First-principles data

## Pt2In3 [No. 164], -1% axial strain in the [11-20] direction
vdW-DF results
density of states within about 0.2 eV of the Fermi level: 0.259 states/eV per atom